Computed values

[r2SCAN] amorphous indium-gallium oxide (1:1 In:Ga), In atom (with a share of the trapped electrons; neighbours O at 2.12, 2.20, 2.25, 2.40 and 2.59 Å; nearest metal In at 2.70 Å; 2.92 Å from the defect) at interstitial H (charge -1; as a hydroxyl; nearest metals Ga at 2.3 Å, Ga at 2.6 Å, In at 2.6 Å, In at 2.9 Å and Ga at 3.1 Å) (remark: a learned potential made the glass; metals trap two of the electrons, and in HSE06 such forms are almost never as stable as charge +1; includes a lasting rearrangement of the glass): gain of s electrons in the atom's sphere (relative to the same atom without the defect) = 0.14
[r2SCAN] amorphous In-Ga-Zn oxide (In:Ga:Zn = 1:3:6), Zn atom (with a share of the trapped electrons; neighbours O at 1.93, 2.06 and 2.09 Å; nearest metal Ga at 2.47 Å; 1.67 Å from the defect) at an O vacancy holding one H (charge -1; as H on metal; the missing O was bonded to 1 Ga and 3 Zn; nearest metals Zn at 1.7 Å, Ga at 1.8 Å, Zn at 2.1 Å, Zn at 2.1 Å and Ga at 3.4 Å) (remark: a learned potential made the glass; it may ionize in a larger cell; metals trap two of the electrons, and in HSE06 such forms are almost never as stable as charge +1): gain of s electrons in the atom's sphere (relative to the same atom without the defect) = 0.07
[r2SCAN] amorphous 10:1:1 indium-gallium-zinc oxide, Ga atom (with a share of the trapped electrons; neighbours O at 1.89, 1.94, 1.98 and 2.06 Å; nearest metal In at 2.71 Å; 2.72 Å from the defect) at an O vacancy holding one H (charge -1; as H on metal; the missing O was bonded to 4 In; nearest metals In at 2.0 Å, In at 2.5 Å, In at 2.5 Å, Ga at 2.7 Å and In at 3.2 Å) (remark: a learned potential made the glass; it may ionize in a larger cell; metals trap two of the electrons, and in HSE06 such forms are almost never as stable as charge +1; includes a lasting rearrangement of the glass): gain of s electrons in the atom's sphere (relative to the same atom without the defect) = 0.06
[r2SCAN] amorphous indium-gallium oxide (1:2 In:Ga), In atom (with a share of the trapped electrons; neighbours O at 2.09, 2.17, 2.17, 2.23 and 2.35 Å; nearest metal Ga at 2.73 Å; 4.86 Å from the defect) at interstitial H (charge -1; as a hydroxyl; nearest metals Ga at 2.4 Å, Ga at 2.5 Å, Ga at 2.5 Å, In at 2.9 Å and Ga at 3.2 Å) (remark: a learned potential made the glass; metals trap two of the electrons, and in HSE06 such forms are almost never as stable as charge +1): gain of s electrons in the atom's sphere (relative to the same atom without the defect) = 0.07
[r2SCAN] amorphous indium-zinc oxide (1:3 In:Zn), In atom (with a share of the trapped electrons; neighbours O at 2.11, 2.31, 2.34 and 2.34 Å; nearest metal Zn at 2.61 Å; 2.2 Å from the defect) at an O vacancy holding one H (charge -1; as H on metal; the missing O was bonded to 1 In and 3 Zn; nearest metals Zn at 1.9 Å, Zn at 2.1 Å, Zn at 2.1 Å, In at 2.2 Å and Zn at 3.1 Å) (remark: a learned potential made the glass; it may ionize in a larger cell; metals trap two of the electrons, and in HSE06 such forms are almost never as stable as charge +1): gain of s electrons in the atom's sphere (relative to the same atom without the defect) = 0.17
[r2SCAN] amorphous gallium-zinc oxide (1:1 Ga:Zn), Zn atom (with a share of the trapped electrons; neighbours O at 1.92, 1.96 and 2.11 Å; nearest metal Ga at 2.42 Å; 2.41 Å from the defect) at interstitial H (charge -1; as a hydroxyl; nearest metals Zn at 2.4 Å, Zn at 2.5 Å, Ga at 2.6 Å, Ga at 2.7 Å and Zn at 2.7 Å) (remark: a learned potential made the glass; metals trap two of the electrons; includes a lasting rearrangement of the glass): gain of s electrons in the atom's sphere (relative to the same atom without the defect) = 0.09
[r2SCAN] InGaZnO₄ with an amorphous structure, In atom (with a share of the trapped electrons; neighbours O at 2.23, 2.23, 2.25 and 2.41 Å; nearest metal In at 2.98 Å; 1.84 Å from the defect) at an O vacancy holding one H (charge -1; as H on metal; the missing O was bonded to 3 In; nearest metals In at 1.7 Å, In at 1.8 Å, In at 2.2 Å, Zn at 3.1 Å and In at 3.2 Å) (remark: a learned potential made the glass; it may ionize in a larger cell; metals trap two of the electrons, and in HSE06 such forms are almost never as stable as charge +1): gain of s electrons in the atom's sphere (relative to the same atom without the defect) = 0.19
[r2SCAN] amorphous 2:1:3 indium-gallium-zinc oxide, In atom (with a share of the trapped electrons; neighbours O at 2.05, 2.15, 2.39 and 2.60 Å; nearest metal Zn at 2.55 Å; 3.89 Å from the defect) at an O vacancy holding one H (charge -1; as H on metal; the missing O was bonded to 3 In and 1 Zn; nearest metals In at 2.0 Å, Zn at 2.4 Å, In at 2.4 Å, In at 2.5 Å and Zn at 2.9 Å) (remark: a learned potential made the glass; metals trap two of the electrons, and in HSE06 such forms are almost never as stable as charge +1; includes a lasting rearrangement of the glass): gain of s electrons in the atom's sphere (relative to the same atom without the defect) = 0.26
[r2SCAN] amorphous In-Ga-Zn oxide (In:Ga:Zn = 5:1:3), In atom (with a share of the trapped electrons; neighbours O at 2.09, 2.09, 2.29 and 2.30 Å; nearest metal In at 2.84 Å; 2.01 Å from the defect) at an O vacancy holding one H (charge -1; as H on metal; the missing O was bonded to 2 In and 2 Zn; nearest metals In at 1.6 Å, In at 2.0 Å, Zn at 2.1 Å, Zn at 3.2 Å and Zn at 3.5 Å) (remark: a learned potential made the glass; metals trap two of the electrons, and in HSE06 such forms are almost never as stable as charge +1): gain of s electrons in the atom's sphere (relative to the same atom without the defect) = 0.12